At the HSE06 level, AlSb in P63mc shows a calculated band gap of 1.7 eV. When AlSb (F-43m) is measured, the band gap is 1.6 eV (300 K).
According to r2SCAN+U ΔSCF, scaled to measurement, Y₂ThSiON₄ in Cmc2₁, no. 36 has an estimated energy of Ce³⁺'s lowest 4f-5d absorption of 1.71 eV.
According to r2SCAN, Ti₂Fe₂Os₂AlSb in P-4m2, no. 115 has a density of 11.02 g/cm³, an energy above competing phases of 143 meV/atom and a cohesive energy of 5.50 eV/atom.
At the G0W0@r2SCAN level, Pb₂OIF in Cmme, no. 67 (atoms: as cut, against: water) shows a calculated band gap by G0W0 of 3.50 eV.
According to r2SCAN+rVV10, SrMnO₃ (strontium manganite) in Pnma, no. 62 has a magnetic moment of 0.0 μB/atom.
At the r2SCAN+rVV10 level, the (001) facet of strontium beryllium iodide (SrBeI₄) in P2₁/c, no. 14 shows a surface energy of 0.1 J/m2.
At the HSE06 level, lanthanum manganese silicide (LaMnSi) in Pnma, no. 62 shows a density of 5.39 g/cm³ and an energy above competing phases of 27 meV/atom.
According to r2SCAN, Mg₂S₂Cl₃ in C2, no. 5 has a volume of 26 Å³/atom.
At the r2SCAN+rVV10 level, VW₆MnZn₈Al₁₆ in Pm, no. 6 shows an energy above competing phases of 18 meV/atom and a states at Fermi level of 0.14 per eV per atom.
According to r2SCAN+rVV10, NaSr₄Cu₂Si₂Cl₃ in R-3m, no. 166 has a shear modulus of 26 GPa and a Young's modulus of 63 GPa.
At the r2SCAN+rVV10 level, Ag2HgSnS4 in I-4 shows a bulk modulus of 60 GPa.
According to r2SCAN, calcium magnesium hafnium oxide (CaMgHf₂O₆) in R-3, no. 148 has a density of 6.88 g/cm³ and a cohesive energy of 6.86 eV/atom.
According to r2SCAN+rVV10, AlSiTe₃ in P-31m, no. 162 has a shear modulus of 18 GPa and a Young's modulus of 45 GPa.
According to the study of adsorption in HSE06+D4 (starting from r2SCAN's structures), the (0001) surface of Ni3In2Sb in P3m1 has an adsorption energy of H by HSE06+D4 of -0.50 eV, an adsorption energy of S by HSE06+D4 of -1.10 eV and an adsorption energy of H less that of S by HSE06+D4 of 0.60 eV.
At the HSE06 level, In3SbSe3 in Pm shows a calculated least direct gap of 1.54 eV and a calculated band gap with spin-orbit coupling of 1.33 eV.
According to HSE06, Sr2RuO4 in Pbam has a calculated band gap of 2.6 eV.